With rev-vdW-DF2, we obtain for the reaction Ir(EtCp)(chd)* → Ir(chd)* + (EtCp)* on Ir(211) (chd: 1,3-cyclohexadiene) (remark: this method puts whole depositions too far uphill) a reaction energy for separately adsorbed reactants and products of -1.40 eV. Calculations on H at the coincidence interface of Ru(0001) with β-Si3N4(0001) (most stable interstitial site, one solute atom per 1.58 nm², matched at 25:3 surface cells, rotated by 30°, Si3N4 strained by 2.6% and 2.6%) with DFT (r2SCAN) (remark: not checked against measurements; an idealized interface, with no sites tried inside the Si3N4) yield a segregation energy from interstitial solution in bulk ruthenium (negative when the solute is bound) of -0.70 eV. With DFT (r2SCAN), we obtain for a defect pair of a N atom occupying an O lattice site and a missing O atom in baddeleyite-type hafnium oxide (charge state +3, at the O site coordinated by 3 Hf at 2.04–2.14 Å) an O Bader charge (one atom, 3.5 Å from the defect center) of -1.30 e, a ⟨q_Bader⟩ over 2 O atoms at 3.7 Å from the defect centre of -1.32 e, an O Bader charge (one atom, 3.9 Å from the defect center) of -1.29 e, an O Bader charge (one atom, 4.4 Å from the defect center) of -1.33 e, an O Bader charge (one atom, 4.5 Å from the defect center) of -1.35 e and an O Bader charge (one atom, 4.9 Å from the defect center) of -1.32 e. With ωB97M-V//ωB97X-D3(BJ), we obtain for gaseous Mg(NH2) (name: amidomagnesium) a Mg(3s) character of the hole left by vertical ionisation of 77 %, a N(2p) character of the hole left by vertical ionisation of 7 %, a N(2s) character of the hole left by vertical ionisation of 4 %, a weight of the vertical-ionisation hole orbital outside the span of the occupied free-atom shells of 11 % and a r_rms (ionized orbital, vertical ionization) of 1.9 Å. With rev-vdW-DF2, we obtain for cyclo-CH(SiCl3)CHCHCHCH adsorbed on the Ni/Si-terminated NiSi(111) surface a change in zero-point energy upon adsorption of 0.01 eV, an adsorbate net charge from Bader charge analysis of -1.88 e, a work function change upon adsorption at one adsorbate per 1.16 nm² of 0.06 eV and a maximum harmonic vibrational wavenumber of the adsorbate of 3023 1/cm. With hybrid DFT (HSE06), we obtain for Li on Ge's site in diamond-cubic Ge (Fd-3m) (charge -3, Li relaxed off the site, like an interstitial beside a vacancy) (remark: rough, as its electronic state depends on the k-points; rough, as an atom is too loosely held to be harmonic) an on-site IFC of Li (softest axis) of 2.4 eV/Å², a middle eigenvalue of the on-site force-constant matrix of Li of 3.7 eV/Å² and an on-site force constant of Li along the stiffest direction of 3.8 eV/Å². With rev-vdW-DF2, we obtain for the band of the O-H stretch of hydrogen-bonded OH bonded to three La (one mode per cell) on hydroxylated h-La2O3(0001) (10.0 OH nm⁻²) (simulation cell of 1.2 nm²) (remark: such values missed their lab check in r2SCAN+rVV10; one of several forms of this termination) a harm. freq. of 2946 1/cm. With rev-vdW-DF2, we obtain for Al(CH3)2F on Mo(110) (remark: this method missed its lab check on binding energies; a pose with a barely broken bond is lower; some starts fell apart, so it may be short-lived) an adsorption free energy in the harmonic approximation at 200 °C and 10 Pa of -0.39 eV, an adsorption free energy in the harmonic approximation at 300 °C and 10 Pa of -0.11 eV and an adsorption free energy in the harmonic approximation at 400 °C and 10 Pa of 0.16 eV. With RPBE-D3//r2SCAN+rVV10, we obtain for benzaldehyde adsorbed on diamond(100)-(2×1), with one H on each dimer atom (undissociated, 0.99 molecules/nm²) (remark: not checked against measurements) a binding energy to the surface (negative if bound) of -0.50 eV. Calculations on an In atom (neighbours O at 2.08, 2.14, 2.16 and 2.39 Å; nearest metal Zn at 3.24 Å; 2.04 Å from the defect) with the most spin in its sphere at an O vacancy (charge +1; the missing O was bonded to 1 In, 1 Ga and 1 Zn; nearest metals In at 2.0 Å, Ga at 2.1 Å, Zn at 2.2 Å, Ga at 3.3 Å and Ga at 3.7 Å) in non-crystalline In–Ga–Zn oxide with [In]:[Ga]:[Zn] = 1:4:1 with DFT (r2SCAN) (remark: not checked against measurements; a learned potential made the glass; this method's Ga and In couplings were 30 to 70% too small in two measured radicals; the isotropic part lacks core polarization; this form is never the stable one in HSE06) yield an a_iso(¹¹⁵In) of 4262 MHz, a ¹¹⁵In hyperfine coupling tensor principal component (smallest in magnitude) of 4181 MHz, a ¹¹⁵In hyperfine coupling tensor principal component (intermediate in magnitude) of 4186 MHz and a ¹¹⁵In A-tensor principal value (largest by absolute value) of 4418 MHz. Calculations on Dy-doped tetragonal (P42/nmc) Hf0.5Zr0.5O2 with Dy on 12.5% of cation sites and compensating vacancies on 3.12% of O sites (fully relaxed Hf14Zr14Dy4O62 supercell, one special quasi-random structure) with r2SCAN+rVV10 (remark: not checked against measurements; the tetragonal cell is distorted, and is tetragonal only on average; nearer to cubic than to tetragonal) yield an average high-frequency dielectric constant ε_∞ of 4.82. With r2SCAN+rVV10, we obtain for vacancy-compensated Ba-doped Pca2₁ ZrO2, Ba on 3.12% of cation sites and vacancies on 1.56% of O sites ((111) film, in-plane biaxial strain +3%, a single quasi-random Zr31BaO63 configuration) a volume per cation site of 35.37 Å3, a mean polar shift of the anions from ideal fluorite positions of 0.242 Å and a σ_in-plane, mean (+ tensile, − compressive) of 7.6 GPa. With LAK, we obtain for YZnGa (P63/mmc) (r2SCAN structure) a G/A (ballistic) across (0001) of 0.254 ×10¹⁵ S/m², a G/A (ballistic) across (10-10) of 0.377 ×10¹⁵ S/m², a G/A (ballistic) across (11-20) of 0.389 ×10¹⁵ S/m² and a G/A (ballistic) across (10-11) of 0.383 ×10¹⁵ S/m². With DD-r2SCAN, we obtain for a defect pair of a B atom occupying a Si lattice site and a missing O atom in alpha-quartz silica (minimum-energy configuration at every charge state) (remark: the pair may not be bound; not checked against measurements) a relaxation volume (charge state -1, electron reservoir at the VBM) of -23.2 Å3, a relaxation volume of the defect with charge -1, electron chemical potential at the CBM of -43.9 Å3, a rate of change of the formation energy with equibiaxial tensile strain in (001), charge -1, Fermi level at the top of the valence band of 77 meV/%, a rate of change of the formation energy with uniaxial-stress tensile strain along [100], q = -1, Fermi energy at the valence band edge, lowest value over orientations of 5 meV/% and a max ∂E_form/∂ε for [100] uniaxial stress, tension positive, maximum taken over orientations, charge state q = -1, ε_F = VBM of 71 meV/%. With ωB97M-V//r2SCAN+rVV10, we obtain for the reaction SiHCl3(g) → SiHCl2* + Cl* (dissociative adsorption) at the two atoms of one dimer (bare Si and bare Si) on otherwise H-covered Si0.75Ge0.25(001)-2×1, strained to the lattice of Si (−1.0%) (2.36 nm² cell) (remark: r2SCAN+rVV10 missed its lab check on barriers; one random arrangement of the alloy) a forward reaction barrier from the adsorbed state of 0.21 eV, a TS energy vs. separated reactants of -0.25 eV, a backward reaction barrier of 2.30 eV and an energetic span of the reaction path (largest rise from any state to a later one) of 0.21 eV. Calculations on a 180° domain wall of (010) orientation in ZrO2 in its polar orthorhombic Pca2_1 structure (tetragonal mode not reversed, polar layers unshifted, strain ⊥ P: +1.5% along a, 0% along b) with r2SCAN+rVV10 yield a mean bond distance around Zr atoms in the domain interior of 2.168 Å, a mean bond length of Zr at the wall of 2.188 Å and a ⟨d(Zr)⟩, saddle point of wall motion of 2.212 Å. Calculations on gaseous B(CH2tBu)Cl2 (name: dichloro(neopentyl)borane) with ωB97X-D3(BJ) yield a center-to-ligand B-C separation of 1.565 Å, a center-to-ligand B-Cl separation of 1.755 Å, a ∠C–B–Cl of 122 ° and a Cl–B–Cl angle of 117 °. With HSE06-D3(BJ)//r2SCAN+rVV10, we obtain for the reaction GeH4(g) + Cl* → H* + GeH3Cl(g) (exchange with a surface group; the two bonds swap partners) at a surface Si atom that is rebonded to a step on stepped Si(001)-2x1:Cl surface, SB steps, rebonded edge structure (surface supercell of 4.73 nm²) (remark: not checked against measurements) a binding energy before reaction (negative if bound) of -0.32 eV, a ΔE_rxn from the separated reactants to the separated products of 0.26 eV, a reaction energy from separated reactants to adsorbed products, before desorption of 0.01 eV and an energy of desorption of the gaseous product of 0.25 eV. With CCSD(T)//ωB97X-D3(BJ), we obtain for the reaction In(OH)3(g) + e⁻ → In(OH)2⁺(g) + OH⁻(g) + e⁻ (remark: not checked against measurements) a 0 K thermochemical limit for the reaction of 9.54 eV. Calculations on gaseous AlMe3(OMe2)⁻ (doublet, in loosely held pieces, anion of: (dimethyl ether)trimethylaluminium) with ωB97X-D3(BJ) yield a zero point energy (ZPE) of 4.823 eV. Calculations on single-layer CuInP2S6 with the CuInP2S6 structure (at +4% biaxial strain, in a form with the mobile ion in the middle plane, moved towards the other metal, on the polar form's lattice) with DFT (r2SCAN) (remark: not checked against measurements) yield an energy difference ΔE vs. the polar structure of 274.17 meV per 10-atom cell. With r2SCAN+rVV10//rev-vdW-DF2, we obtain for the reaction H2* + Cl* → HCl* + H* on Si-terminated PtSi(011) (axes b < a < c) (remark: the same calculation in rev-vdW-DF2 missed its lab check) a transition-state energy relative to the separately adsorbed reactants of 1.09 eV. Calculations on the gas-phase reaction Sc(OH)3 → Sc(OH)2 + OH with a collision-limit estimate on CCSD(T)//PBE0-D3(BJ) (remark: not checked against measurements) yield an upper limit of log10 k∞ (k∞ in s⁻¹) at 200 °C of -42.0, an upper limit of log10 k∞ (k∞ in s⁻¹) at 300 °C of -31.7 and an upper limit of log10 k∞ (k∞ in s⁻¹) at 400 °C of -24.5. With ωB97M-V/SMD//B3LYP-D4, we obtain for HF2⁻ attack on a SiH(GeH3)(SiH3)-GeH3 cluster representing SiGe with Si–Ge bond rupture in aqueous medium (associative pathway, 3 additional explicit waters, etchant concentration 1 mol/L) (remark: this method missed its lab check; no saddle was found, so a constrained structure stands in for it) a free energy of the second transition state (Si–Ge bond breaking) relative to the isolated reactants at 25 °C of 89.4 kJ/mol. With PW6B95-D3(BJ)//ωB97X-D3(BJ) (ωB97X-V for some structures), we obtain for MoCl4 + SiH2Cl2 → MoHCl3 + SiHCl3 (gas-phase ligand exchange) (remark: not checked against measurements) an enthalpic barrier at 298 K from infinitely separated reactants along the triplet reaction path of 74.6 kJ/mol. Calculations on a free-standing Hf0.5Zr0.5O2 slab (parent phase: monoclinic P21/c, orientation: (111), cation layers: 5) (Hf planes alternating with Zr planes, NH3 coverage: 1 per 49 Å² cell on each face) with r2SCAN+rVV10 (remark: not checked against measurements) yield an average bond length of 4-fold coordinated surface O of 2.21 Å and an average Bader charge of 4-fold coordinated surface O of -1.35 e. Calculations on a Si dangling bond (backed by three Si, a centre of the Pb family) with added S near the interface of Si4O5N2/Si(001) (in the silicon, 0.9 Å away from interface 1) with HISS (remark: one site in one model; the site was built around H, so may be tight; a lower structure may be missing; the passivant also bonds to other atoms; includes a wider rearrangement of the stack; not checked against measurements) yield a passivation reaction energy (negative if exothermic) exchanging atoms with orthorhombic S8 (Fermi level at mid-gap of Si) of -0.82 eV and a passivation reaction energy (negative if exothermic) from H2S, releasing H2 (Fermi level at mid-gap of Si) of -0.33 eV. Calculations on gaseous Mo(PF3) (name: (trifluorophosphine)molybdenum) with r2SCAN-D4//ωB97X-D3(BJ) (remark: the triplet is spin-contaminated, so the true gap may differ much; a ground state's spin is unsure) yield a spin-state splitting E_triplet − E_quintet (no ZPE) of 0.60 eV. Calculations on Ge interstitial in a-Si3N4 (electron chemical potential at midgap) with PBEsol on r2SCAN geometries (remark: not checked against measurements; a learned potential made the glass; no lower charge was tried; the guest binds to a flaw of the glass in some cells) yield an equilibrium charge state of 0.00 e. Calculations on an isolated GaN(11-20) slab of 11 cation planes built from the P6_3mc wurtzite phase (clean surface) with LDA on r2SCAN+rVV10 geometries (remark: not checked against measurements) yield a surface formation energy (mean of both faces) of 2.0 J/m², a total energy with respect to the bulk wurtzite structure (space group P63mc) of 331.2 meV per cation and an absolute difference in E_vac between the top and bottom surfaces of 0.00 eV. Calculations on the gas-phase reaction Hf(N(CH3)2)4 → Hf(N(CH3)2)3 + N(CH3)2 with ωB97M(2)//PBE0-D3(BJ) (remark: not checked against measurements) yield a molar reaction enthalpy at 298 K of 397.7 kJ/mol. Calculations on the first transition state in the aqueous cleavage of the Si-N bond of Si(NH2)2(OH)-N(SiH3)2 (a cluster model of silicon nitride) by acid hydrolysis with H3O⁺ (3 further explicit waters, etchant at 1 mol/L, associative path; at this point: Si-O forms) with ωB97M-V/SMD//B3LYP-D4 yield a Si–N(leaving group) Wiberg bond index of 0.77, an IAO atomic charge at the Si centre of 1.79 e, a partial charge on the leaving nitrogen from intrinsic atomic orbital analysis of -1.33 e and a WBI(Si–O, forming) of 0.13.